Simulation summary

## GaAs [F-43m], Bi on As's site at the Ga core of the 90° Shockley partial, Burgers vector 1/6⟨112⟩, line along ⟨110⟩, glide plane (111), core structure: glide set, with the double-period reconstruction, one defect per 16.0 Å of line
r2SCAN meta-GGA results
remark: this method missed its lab check in Si
defect–dislocation interaction energy at defect charge q = 0, with attraction counted as positive: 0.59 eV

## silicon [Fd-3m], Ni interstitial at the Lomer dislocation, Burgers vector 1/2⟨110⟩, line along ⟨110⟩, glide plane (001), core structure: 5/7 ring, one defect per 15.4 Å of line
r2SCAN meta-GGA results
remark: this method missed its lab check; the crystal between the cell's cores is strongly sheared
defect–dislocation interaction energy at defect charge q = 0, with attraction counted as positive: 0.41 eV

## SiC [P63mc], Al on Si's site at the threading edge (a-type) dislocation, 4H polytype, Burgers vector 1/3⟨11-20⟩, line along [0001], glide plane (1-100), lowest core structure found, one defect per 10.1 Å of line
r2SCAN meta-GGA results
remark: this method missed its lab check in Si; may not be converged with the cell's size; a better reconstructed core would probably bind less
E_b to the dislocation (E_b > 0 attractive), E_F − E_VBM = 0.69 eV: 1.58 eV
E_b to the dislocation (E_b > 0 attractive), E_F − E_VBM = 1.38 eV: 1.26 eV

## gallium nitride [P63mc], Ga-site Fe at a c-type TSD, Burgers vector b = [0001], ξ ∥ [0001], most stable core structure found, defect spacing of 10.4 Å along the dislocation line
r2SCAN meta-GGA results
remark: this method missed its lab check in Si; an electronic state is unsure
E_b to the dislocation (E_b > 0 attractive), E_F − E_VBM = 1.02 eV: 1.30 eV
E_b to the dislocation (E_b > 0 attractive), E_F − E_VBM = 2.25 eV: 1.29 eV

## aluminum [Fm-3m], Ga solute substituting for Al at the edge dislocation with Burgers vector 1/2⟨110⟩, b = 1/2⟨110⟩, ξ ∥ ⟨112⟩, (111) glide plane, defect repeated periodically every 9.8 Å along the line
RPBE on PBEsol geometries results
remark: the same calculation in r2SCAN missed its lab check
binding energy to the dislocation (positive = attractive): 0.11 eV

## Mo [Im-3m], Ga on Mo's site at the 1/2⟨111⟩ edge dislocation, Burgers vector 1/2⟨111⟩, line along ⟨112⟩, glide plane (110), one defect per 7.7 Å of line
DFT (PBEsol) results
remark: the same calculation in r2SCAN missed its lab check in other metals
binding energy to the dislocation (positive = attractive): 0.71 eV

## W [Im-3m], Ni on W's site at the 1/2⟨111⟩ screw dislocation, Burgers vector 1/2⟨111⟩, line along ⟨111⟩, one defect per 8.2 Å of line
r²SCAN on PBEsol geometries results
remark: this method missed its lab check
binding energy to the dislocation (positive = attractive): 1.07 eV

## Ge [Fd-3m], interstitial H at the 90° Shockley partial, Burgers vector 1/6⟨112⟩, line along ⟨110⟩, glide plane (111), core structure: glide set, with the double-period reconstruction, one defect per 16.1 Å of line
HSE06 on r²SCAN geometries results
remark: the same calculation in r2SCAN missed its lab check in Si; an electronic state is unsure
binding energy to the dislocation (positive = attractive) for a mid-gap Fermi level, charge state -1 at the core and +1 in the bulk: 0.59 eV
defect–dislocation interaction energy at defect charge q = +1, with attraction counted as positive: 0.45 eV
defect–dislocation interaction energy at defect charge q = -1, with attraction counted as positive: 0.76 eV

## copper [Fm-3m], W solute substituting for Cu at the edge dislocation with Burgers vector 1/2⟨110⟩, b = 1/2⟨110⟩, ξ ∥ ⟨112⟩, (111) glide plane, defect repeated periodically every 8.7 Å along the line
RPBE on PBEsol geometries results
remark: the same calculation in r2SCAN missed its lab check
binding energy to the dislocation (positive = attractive): 0.09 eV

## Rh [Fm-3m], Zn on Rh's site at the 1/2⟨110⟩ edge dislocation, Burgers vector 1/2⟨110⟩, line along ⟨112⟩, glide plane (111), one defect per 9.3 Å of line
DFT (PBEsol) results
remark: the same calculation in r2SCAN missed its lab check in other metals
binding energy to the dislocation (positive = attractive): 0.32 eV

## iridium [Fm-3m], Al solute substituting for Ir at the edge dislocation with Burgers vector 1/2⟨110⟩, b = 1/2⟨110⟩, ξ ∥ ⟨112⟩, (111) glide plane, defect repeated periodically every 9.4 Å along the line
DFT (PBEsol) results
remark: the same calculation in r2SCAN missed its lab check in other metals
binding energy to the dislocation (positive = attractive): 0.49 eV

## indium phosphide [F-43m], Si_In at the P core of the 90° Shockley partial dislocation, Burgers vector 1/6⟨112⟩, line along ⟨110⟩, glide plane (111), core structure: glide set, with the double-period reconstruction, one defect per 16.7 Å of line
HSE06 on r²SCAN geometries results
remark: the same calculation in r2SCAN missed its lab check in Si; includes the potential of a charged line, which depends on the cell
defect–dislocation interaction energy at defect charge q = +1, with attraction counted as positive: 0.27 eV